formula; system; functional; remark; QCC C_Q for Zn-67 [MHz]
a-GaZnO (Ga:Zn = 2:1); "Zn atom (bonded to 4 O; 3.99 Å from the defect) at interstitial H (charge -1; as H on metal; nearest metals Ga at 1.6 Å, Ga at 2.5 Å, Ga at 2.9 Å, Ga at 3.0 Å and Ga at 3.2 Å)"; HSE06 on r2SCAN geometries; "such values missed their lab check; a learned potential made the glass; usually not the lowest form at this charge"; 26.7